First-principles data

LaCuAuGa2 (space group Imm2) | r²SCAN | mean Bader basin volume (La) 22.2 Å³ | mean Bader basin volume (Cu) 15.9 Å³ | mean Bader basin volume (Au) 24.1 Å³ | mean Bader basin volume (Ga) 18.1 Å³
Cu2At3 (space group Imm2) | r2SCAN+rVV10 | absorption of a small sphere in water (400 to 700 nm) 2.8 μm²/μm³ | absorption of a small sphere in water (700 to 1350 nm) 24 μm²/μm³